Simulation summary

Ni5GeAs (P4/mmm) was studied in optB88-vdW (remark: doubtful: it includes the strain energy of another functional's geometry), where its ΔEf equals -0.21 eV per atom.

FeRuPt4Ni4 (P4mm) (+0.75% biaxial strain in the (110) plane) was studied in MACE-MPA-0 (machine-learned potential), where its ΔE vs. the undeformed cell equals 1.295 meV per atom and its average in-plane normal stress (+ tensile, − compressive) equals 2.038 GPa.